α-quartz silica, vacancy–Li complex (V(Si)–Li(i)) | HSE06 (remark: the host may rearrange around v_Si–Li_i(-1)) | (-/2-) defect level above the top of the valence band 4.18 eV | (-/2-) defect level below the bottom of the conduction band 3.60 eV
ZnHgS2 in Cm, S-on-Hg antisite, Wyckoff position 2a (0, 0, 0) | r²SCAN with HSE06 band edges (remark: further charges may be stable) | number of unpaired electrons per defect of charge +2 0.00 | number of unpaired electrons per defect of charge +1 1 | number of unpaired electrons per defect of charge 0 0.00